Calculated properties

When one P atom on a free-standing trigonal-prismatic (1H) WS2 monolayer with one missing S in each face at the closest possible spacing (transition-state structure for through-plane transport) is calculated with RPBE-D3(0) on r2SCAN+rVV10 geometries (remark: bonds of the sheet break open), the magnetic moment from the integrated net spin density is 1 Bohr magnetons.
When an O atom (bonded to 3 In and 1 Zn; 3.52 Å from the defect) at an O vacancy (charge +2; the missing O was bonded to 1 In, 1 Ga and 1 Zn; nearest metals Zn at 2.3 Å, In at 2.4 Å, Ga at 2.6 Å, In at 3.0 Å and In at 3.2 Å) in a-In–Ga–Zn–O with cation ratio In:Ga:Zn = 2:3:1 is calculated with r2SCAN (remark: such values missed their lab check; a learned potential made the glass; includes a lasting rearrangement of the glass; the sign means little, as η is near 1), the ¹⁷O QCC (C_Q) is -1.62 MHz and the η_Q is 0.96.
We ran optB88-vdW//rev-vdW-DF2 on the reaction RuCp2(g) + 5/2 AlH(CH3)2(g) → RuAl(s) + 3/2 Al(CH3)3(g) + 7/2 CH3CCH(g) (remark: this method missed its lab check, putting depositions too far uphill) and found that its reaction energy without zero-point or thermal corrections is 2.14 eV, its free energy of reaction, ΔG_r, at 200 °C and a partial pressure of 1 bar for each gas is 0.75 eV, its free energy of reaction, ΔG_r, at 300 °C and a partial pressure of 1 bar for each gas is 0.45 eV and its free energy of reaction, ΔG_r, at 400 °C and a partial pressure of 1 bar for each gas is 0.14 eV.
We ran r2SCAN+rVV10 on the etch step F2(g) → 2 F (together on the site's own Si), with the surface's Ge-Si and Si-H parted, and Ge-H formed (the first reaction of F2 near the Si-Ge dimer bond of (*Ge)2(*GeH)SiH) on (100)-(2×1) Si0.5Ge0.5 with one H on each dimer atom (near the site: one Ge atom starts bonded to H at 1.54, Si at 2.40, Si at 2.41, Si at 2.44 Å, 1.22 nm² cell) (remark: this method missed its lab check on barriers; another bond may react more easily; no saddle was found; one random arrangement of the alloy) and found that its ΔE‡ relative to the initial state is 0.00 eV.
We ran PBEsol ΔSCF on r2SCAN+rVV10 geometries on a Si atom (bonded to 3 H and N; one of 2 alike) of intact adsorbed trisilylamine on (-111)-oriented monoclinic ZrO2 after surface hydroxylation (4.5 × 10¹⁴ OH/cm² in bridging sites) (adsorbed at an areal density of 0.75/nm²) (remark: not checked against measurements) and found that its ΔBE(Si 2p3/2) vs. Si bonded to 3 H and N in SiH3(NSi2H6)(g) is -1.63 eV.
We ran r2SCAN with semicore states on an O atom (bonded to 2 In and 1 Zn at 1.95 to 2.07 Å) in a-In–Ga–Zn–O with cation ratio In:Ga:Zn = 2:1:2 (quenched, defect-free, sample ID 7) (remark: such values missed their lab check; a learned potential made the glass; the sign means little, as η is near 1) and found that its ¹⁷O QCC (C_Q) is 5.04 MHz.
When a free-standing (111) film of 6 cation layers cut from polar orthorhombic (Pca21) Hf0.5Zr0.5O2 (polar axis c, Hf and Zr in alternate planes, with 1 × (OH⁻ added on the positive face and H⁺ added on the negative face), doped with 1 Si for Hf per 45 Å² cell, dopants in the outermost cation layer at the polarization's positive face) is calculated with r2SCAN+rVV10 (remark: this method missed its lab check), the segregation energy relative to the film center (negative = favorable) is -1.432 eV per Si.
We ran r2SCAN on Br bound to the Mo vacancy in orthorhombic MoN (space group #62) (remark: not checked against measurements; the small cell strains the interstitial, raising its energy; the small cell strains the trapped impurity, raising its energy) and found that its log10 of the vacancy concentration per host atom required to trap 50% of the Br at 100 °C is -33.5, its log10 of the vacancy concentration per host atom required to trap 50% of the Br at 400 °C is -18.6 and its log10 of the vacancy concentration per host atom required to trap 50% of the Br at 800 °C is -11.7.
When a C atom (bonded to H and 2 N) of intact adsorbed imidazole on surface-hydroxylated anatase TiO2(001) (4.7 OH_t/nm²) (adsorbed at an areal density of 0.78/nm²) is calculated with PBEsol ΔSCF on r2SCAN+rVV10 geometries (remark: the real surface's full reconstruction is left out), the BE(C 1s) relative to E_vac of the surface prior to adsorption (single-line experimental calibration) is 292.14 eV.
When the reaction P-O + HCl → P-Cl + H-O of one molecule with one P-O bond in BPSG dielectric containing three boron and two phosphorus atoms per 14 silicon atoms (represented by Si28B6P4O75) (for cleavage of an individual 1.57 Å P–O bond chosen for a low-lying transition state, target P bearing 4 O, departing O shared by 1 P and 1 Si, bridging angle 151°) is calculated with PBE0-D3(BJ) on r2SCAN+rVV10 geometries (remark: not checked against measurements; the glass is a bond-switching model), the energy of the pre-reaction complex relative to the gas-phase molecule and the bare glass is -0.48 eV.
When the Si_{Hf}–V_{O} complex in ordered Hf0.5Zr0.5O2 (space group #7) (polar orthorhombic phase, Hf and Zr in alternate (001) planes, charge +1, spin 1/2, on the O site with 2 Hf and 2 Zr at a mean 2.19 Å, about C1 symmetry, nucleus: Hf with 7 O at 2.07 to 2.26 Å, 3.77 Å from the atom with the most spin) is calculated with PBEsol on HSE06 geometries (remark: this charge is never the stable one), the Voronoi spin population of the atom is 0.005 electrons.
When the N_{O} defect in orthorhombic PbZrO3 (site 4f (2 Zr neighbours, ⟨d⟩ = 2.05 Å)) is calculated with HSE06 (remark: an unsure finite-size correction; the host's gap is unsure; not checked against measurements), the (+2/+5) thermodynamic transition level above the valence band edge is 1.22 eV and the (+2/+5) thermodynamic transition level below the conduction band edge is 2.71 eV.
When layer-doped Pca21 HfO2 (Y cation fraction 12.5%, adjacent cation planes parallel to the ab plane filled in succession, charge compensated by vacancies on 3.12% of the O sublattice) (stress-free Hf28Y4O62 supercell, uniform polarization switching through the Pbcm phase, oxygen passing through the cation planes) is calculated with PBEsol (remark: not checked against measurements; a more distorted form of the stress-free polar phase is lower; includes an atom's hop to another site), the energy barrier to polarisation reversal, ΔE_b is 169.2 meV per formula unit, the energy difference between the reversed and initial states at fixed dopant positions is 18.6 meV per formula unit and the half the switched polarization along c is 71.2 μC/cm².
When isolated Co_ad on Ir(111) with a 1/4 ML O adlayer is calculated with RPBE (remark: the same calculation in r2SCAN+rVV10 missed its lab check on metal adatoms; a lower site may have been missed; the adatom is metastable, as it's lower once it enters or rearranges the surface; functionals disagree on its spin; the added element's arrangement is assumed), the adsorption energy relative to the free atom (negative = bound) is -3.829 eV.
We ran ωB97M-V//ωB97X-D3(BJ) on the gas-phase dissociation WCl5(OSiMe3)⁻ → WCl4(OSiMe3) + Cl⁻ (remark: not checked against measurements; far from the other functionals) and found that its 0 K dissociation energy is 2.42 eV.
We ran r2SCAN-D4//ωB97X-D3(BJ) on the gas-phase protolysis Sc(acac)3 + HI → Sc(acac)2I + Hacac (Hacac: acetylacetone (enol), acac: acetylacetonate) (remark: the same calculation in ωB97M-V missed its lab check on activation energies) and found that its enthalpy change at 298 K from the separated reactants to the singlet activated complex of step 1 of 2 is -33.7 kJ/mol.
When the gas-phase oxidative addition PtCl2(CO) + HBr → PtHBrCl2(CO) is calculated with transition-state theory with Eckart tunneling on PW6B95-D3(BJ)//ωB97X-D3(BJ) (remark: the same calculation in ωB97M-V missed its lab check on rates; overstated, as the saddle lies below the reactants; may be far slower at low pressure), the log10 of the bimolecular rate constant in cm³/(molecule·s) at 100 °C (high-pressure limit) is -12.8, the log10 of the bimolecular rate constant in cm³/(molecule·s) at 200 °C (high-pressure limit) is -12.9, the log10 of the bimolecular rate constant in cm³/(molecule·s) at 300 °C (high-pressure limit) is -12.9 and the log10 of the bimolecular rate constant in cm³/(molecule·s) at 400 °C (high-pressure limit) is -12.9.
We ran r2SCAN+rVV10 on the reaction N2H4 → NHNH2* + H* (dissociative adsorption) on adsorbate-free Ti(0001) (periodic surface cell, 1.19 nm²) (remark: this method missed its lab check on barriers; may bind too weakly, as it quenches the slab's magnetism in r2SCAN+rVV10; r2SCAN+rVV10's magnetism here may be an artefact) and found that its transition-state energy relative to the adsorbed state is 0.19 eV.
When the ligand transfer F* + SiBr4 → Br* + SiFBr3, which hands Br to a top Ga atom (originally bonded to 3 F and 2 O) on surface-fluorinated β-Ga2O3(010), 11.6 F nm⁻² (1.37 nm^2 surface supercell) is calculated with rev-vdW-DF2//r2SCAN+rVV10 (remark: not checked against measurements; the surface is metastable, as it has a lower form), the energy of the lowest-energy bound state located relative to the separated reactants is -1.62 eV and the reaction energy from the most strongly bound state found to the separated products is 0.55 eV.
When EtSH adsorbed on 4H-SiC(000-1), with one H on each top C atom (non-dissociative adsorption, θ = 1.02 nm⁻²) is calculated with HSE06-D3//r2SCAN+rVV10 (remark: not checked against measurements), the binding energy to the surface (negative if bound) is -0.40 eV.
We ran HSE06 on N_i point defect near the interface of a-HfO2 on a-In3GaZn2O8 (0.6 Å into the amorphous In3GaZn2O8 from interface 2, bonded to 2 O at charge +3, bonded to 2 Hf + 1 In + 1 O at charge -1, Fermi level at the VBM of amorphous In3GaZn2O8, against N2 molecules) (remark: one site in one model; includes a wider rearrangement of the stack; not checked against measurements) and found that its E_form(q = 0) is 3.65 eV and its E_form(q = -1) is 6.20 eV.
We ran rev-vdW-DF2 on Al(acac)Cl2 adsorbed on Al/Cu-terminated θ-CuAl2(101) (acac: acetylacetonate) (remark: this method missed its lab check on binding energies; some starts fell apart, so it may be short-lived) and found that its harmonic Gibbs free energy of adsorption at 10 Pa and 200 °C is 0.40 eV, its harmonic Gibbs free energy of adsorption at 10 Pa and 300 °C is 0.71 eV and its harmonic Gibbs free energy of adsorption at 10 Pa and 400 °C is 1.02 eV.
When a Ga atom (bonded to 4 O at 1.82 to 1.88 Å) (the higher in coupling of 2 such) in a-In–Ga–Zn–O with cation ratio In:Ga:Zn = 1:4:1 (quenched, defect-free, sample ID 5) is calculated with r2SCAN with semicore states (remark: such values missed their lab check; a learned potential made the glass), the ⁷¹Ga NMR quadrupolar coupling parameter C_Q is 12.0 MHz.
When thermal atomic layer deposition of MoSi2 from MoI4 followed by Si3H8 on the Mo/Si-terminated (110) surface of tetragonal MoSi2 (doses: 10 Pa for 2 s then 100 Pa for 10 s, with 5 s purges) is calculated with a mean-field microkinetic model on rev-vdW-DF2 (worse than guessing on published processes) (remark: this model missed its lab check; growth from the precursor alone may be false; some by-products' volatility is assumed; rests on which adsorbates are assumed to crowd each other), the minimum temperature of the ALD window, scanned from 50 to 400 °C is 325 °C.